At the PBEsol level, KVBr6 (F-43m, no. 216) shows an onset energy of strong light absorption (abs. coeff. 10/μm) of 0.696 eV, an optical reflectivity at a wavelength of 589 nm of 6.392 %, a refractive index at 589 nm of 1.652, an optical extinction coefficient at a wavelength of 589 nm of 0.163, a refractive index at 193 nm of 1.741 and an optical extinction coefficient at a wavelength of 193 nm of 0.136. According to PBEsol, LiMnO4 (Cmcm) has an onset energy of strong light absorption (abs. coeff. 10/μm) of 1.881 eV, an optical reflectivity at a wavelength of 589 nm of 32.24 %, a refractive index at 589 nm of 3.428, an optical extinction coefficient at a wavelength of 589 nm of 0.794, a refractive index at 193 nm of 1.998 and an optical extinction coefficient at a wavelength of 193 nm of 1.824. At the rev-vdW-DF2 level, ordered TiCl1.5Br1.5 (Amm2, no. 38) (+1.5% biaxial strain in the (010) plane) shows an onset energy of strong light absorption (abs. coeff. 10/μm) of 0.935 eV, an optical reflectivity at a wavelength of 589 nm of 16.15 %, a refractive index at 589 nm of 2.308, an optical extinction coefficient at a wavelength of 589 nm of 0.257, a refractive index at 193 nm of 1.619 and an optical extinction coefficient at a wavelength of 193 nm of 1.083. At the PBEsol level, HfTiFe3Sb2 (R3m) (on the lattice of HfTiFe3As2) shows an onset energy of strong light absorption (abs. coeff. 10/μm) of 1.115 eV, an optical reflectivity at a wavelength of 589 nm of 53.26 %, a refractive index at 589 nm of 4.611, an optical extinction coefficient at a wavelength of 589 nm of 2.825, a refractive index at 193 nm of 1.950 and an optical extinction coefficient at a wavelength of 193 nm of 2.239.